[MVS] Ta2Nb3VN6 (No. 187), Pb_Nb (site 2 of 2), 1 in every 12 substituted: density of states within about 0.4 eV of the Fermi energy = 0.263 states/eV per atom
[HSEsol] ordered MgSe0.25Te0.75 (11-20) (No. 160), film 6.7 angstroms in thickness: computed minimum vertical band gap = 3.100 eV
[SG4] YRhGa (0 1 0) (No. 62), film 8.5 angstroms in thickness: density of states within about 0.2 eV of the Fermi energy = 0.715 states/eV per atom
[r2SCAN] Rh5Ge3, (100)-oriented film, roughly 14 Å in thickness, outermost Rh sites occupied by Au: vacuum work function = 4.63 eV
[PET-OMat-S (machine-learned potential)] NbCrB8 (No. 12): shear sound speed (polycrystalline) = 6.592 km/s, Θ_D (elastic) = 1064 K
[SG4] ordered Rb0.5K0.5AgTe (11-20) (No. 164), film 11.8 angstroms in thickness: electron affinity (EA) = 2.95 eV
[PBEsol] Ca2Sb2O7 (Imma): computed largest E_g near the Fermi energy = 1.974 eV, computed energy separation between the highest filled and lowest empty states = 1.974 eV; vs measured: band gap = 3.6 eV (powder)
[HSE06] LaAlTa2O8 (No. 8), Al_Ta^0 (site 2 of 2), 24-atom supercell: computed largest E_g near the Fermi energy = 3.345 eV, computed energy separation between the highest filled and lowest empty states = 1.355 eV
[vdW-DF3-opt2] CaY3Bi4 (P2/c), (010) surface, 8.8 Å film: computed E_g = 0.00 eV
[WC] Mg2C (No. 225): ν_H = 0.161, polycrystalline longitudinal sound velocity = 9.013 km/s, shear sound speed (polycrystalline) = 5.727 km/s, Θ_D (elastic) = 791.3 K
[PBEsol] ordered LiSrAs0.5P0.5 (No. 26): polycrystalline longitudinal sound velocity = 4.764 km/s, shear sound speed (polycrystalline) = 2.881 km/s, Θ_D (elastic) = 339.3 K
[r2SCAN+SOC] K2Li2ThS4 (0 1 0) (No. 12), film 4.1 angstroms in thickness (remark: doubtful: it includes the strain energy of another functional's geometry): surface energy = 0.49 J/m2
[HSE06] In3Al2Sb5 (Imm2), (100) surface, 6.8 Å film: surface energy = 0.52 J/m2
[rVV10] Te2Se (No. 160), 2D form, number of layers: 2: computed E_g = 0.32 eV
[HSE06] BaBePH (No. 156), Cu_Be, 1 in every 9 substituted: computed largest E_g near the Fermi energy = 1.322 eV, computed energy separation between the highest filled and lowest empty states = 0.000 eV
[WC] Nb2Pd3 (No. 69): density of states within about 0.4 eV of the Fermi energy = 0.753 states/eV per atom